Simulation summary

r2SCAN meta-GGA predicts that Sn2MnZr3Hf3 in P-62m, #189 has a first-neighbor distance r(Zr–Mn) of 2.64 angstrom and a first-neighbor distance r(Hf–Sn) of 3.02 angstrom.

r2SCAN meta-GGA predicts that CoZr3 in Cmcm, #63 has an imaginary part of the interband dielectric function at 0.5 eV of 84, an imaginary part of the interband dielectric function at 0.75 eV of 69, an imaginary part of the interband dielectric function at 1 eV of 46, an imaginary part of the interband dielectric function at 1.25 eV of 38, an imaginary part of the interband dielectric function at 1.5 eV of 31 and an imaginary part of the interband dielectric function at 2 eV of 26.

r2SCAN meta-GGA predicts that Zn3Au3Ti2 in R3m, #160 has a reflectance trough wavelength of 480 nm and a R_min at the reflectivity dip of 39 %.

r2SCAN meta-GGA gives IrFe2Ti in P4/mmm, #123 an imaginary part of the interband dielectric function at 3 eV of 22 and an imaginary part of the interband dielectric function at 5 eV of 8.4.

r2SCAN meta-GGA gives NbNaSeS in P6_3mc, #186 a magnitude of e²qQ/h at the Nb site of 28.7 MHz, a highest pure quadrupole resonance frequency of niobium of 4.78 MHz, a Se-site Vzz of -2.47 ×10²¹ V/m², a (Vxx − Vyy)/Vzz at the Se site of 0.00, a S-site Vzz of -1.81 ×10²¹ V/m² and a (Vxx − Vyy)/Vzz at the S site of 0.00.

r2SCAN meta-GGA gives dhcp FeH a Fermi-level DOS projected onto Fe 3d orbitals (per eV per Fe atom) of 0.84 and a Fermi-level DOS projected onto H 1s orbitals (per eV per H atom) of 0.050.

r2SCAN+rVV10 gives C7H5NO5Sr in P-1 a ΔE_hull of 161 meV atom⁻¹, a cohesive energy of 5.44 eV atom⁻¹ and a ρ_calc of 2.39 g/cc.

r2SCAN+rVV10 predicts that HgPSeS2 in P-1 has an electron effective mass me* at 22° from a of 0.30 mₑ, an effective electron mass at 19° to the b* axis of 0.47 mₑ and an electron m* at 16° relative to the c axis of 1.2 mₑ.

r2SCAN+rVV10 gives Pb2P2Se6 in P2_1/c, #14 a hydrostatic pressure coefficient of the energy gap of -45.0 meV/GPa, a computed volumetric deformation potential of the energy gap of 1.62 eV, a computed logarithmic volume derivative of the minimum direct bandgap of 1.93 eV and an incompressibility K of 35.9 GPa.

r2SCAN meta-GGA predicts that LaMoB4 in Pbam has a dNN(B–B) of 1.75 angstrom, a first-neighbor distance r(Mo–B) of 2.42 angstrom and a first-neighbor distance r(La–B) of 2.80 angstrom.

r2SCAN meta-GGA gives BePbGeO4 in Cm, #8 a first-neighbor distance r(Be–O) of 1.62 angstrom, a first-neighbor distance r(Ge–O) of 1.74 angstrom and a first-neighbor distance r(Pb–O) of 2.30 angstrom.

r2SCAN+rVV10 gives C15H17N3O2 in P2_1, #4 an electron mass in a direction 12° away from the perpendicular to the b–c plane of 2.0 mₑ, an effective electron mass in the b direction of 3.3 mₑ and an electron m* at 12° relative to the c axis of 3.5 mₑ.

r2SCAN meta-GGA gives Rh7Pt4Ga in P-1 a density of states at the Fermi level of 1.22 per eV per atom.

r2SCAN meta-GGA predicts that NiPS in Pmn2_1, #31 has an imaginary part of the interband dielectric function at 0.5 eV of 50, an imaginary part of the interband dielectric function at 0.75 eV of 30, an imaginary part of the interband dielectric function at 1 eV of 19, an imaginary part of the interband dielectric function at 1.25 eV of 17, an imaginary part of the interband dielectric function at 1.5 eV of 13 and an imaginary part of the interband dielectric function at 2 eV of 9.8.

r2SCAN meta-GGA gives Mg2Ga13 in R-3m a density of states at the Fermi level of 0.40 per eV per atom.

r2SCAN+rVV10 gives C14H12O8Zn2 in I4_1/a, #88 a mh* (ab plane) of 5.3 mₑ and a hole eff. mass (c direction) of 2.9 mₑ.